{"compound": "a P vacancy near the interface of pseudomorphic In0.5Ga0.5P on GaAs(001)", "system": "0.7 Å into the In0.5Ga0.5P from interface 1, at a site bonded to 3 Ga + 1 In", "method": "HSE06", "remark": "one site in one model; this method missed its lab check", "transition level above valence band of GaAs (+1/0) [eV]": 0.65, "transition level below conduction band of GaAs (+1/0) [eV]": 0.60, "transition level above valence band of In0.5Ga0.5P (+1/0) [eV]": 1.01, "transition level below conduction band of In0.5Ga0.5P (+1/0) [eV]": 0.75}
{"compound": "near-interface V_As in a pseudomorphic Al0.25Ga0.75As/GaAs(001) heterostructure", "system": "GaAs side of interface 1, depth 0.7 Å, 4 Ga first neighbours", "method": "r²SCAN", "remark": "one site in one model; a metastable level in HSE06; the defect moves or rebonds away from this site; not converged with the cell's size; the same calculation in HSE06 missed its lab check", "transition level above valence band of GaAs (-1/-2) [eV]": 0.77, "transition level above valence band of GaAs (-2/-3) [eV]": 0.51}
{"compound": "V_As defect in the vicinity of the interface between HfO2 and the Ga-terminated (001) surface of GaAs", "system": "7.6 Å from interface 1 toward the GaAs bulk, top cation-terminated (001) GaAs/HfO2 boundary, bonds to 4 Ga", "method": "HSE06", "remark": "one site in one model; the defect moves or rebonds away from this site; this method missed its lab check", "transition level above valence band of GaAs (-1/-3) [eV]": 1.16, "transition level below conduction band of GaAs (-1/-3) [eV]": 0.09, "transition level above valence band of amorphous HfO2 (-1/-3) [eV]": 3.31, "transition level below conduction band of amorphous HfO2 (-1/-3) [eV]": 2.25}
{"compound": "arsenic vacancy with 2 added hydrogen atoms near the interface of Al2O3 on Ga-terminated GaAs(001)", "system": "1.7 Å into the GaAs from interface 1, its upper cation-terminated (001) face against Al2O3", "method": "HISS", "remark": "one site in one model; a metastable level in HSE06; the passivant doesn't stay bonded at the defect; the defect moves or rebonds away from this site; includes a wider rearrangement of the stack; its depth differs with its charge; the same calculation in HSE06 missed its lab check", "transition level above valence band of GaAs (+3/+2) [eV]": 0.75}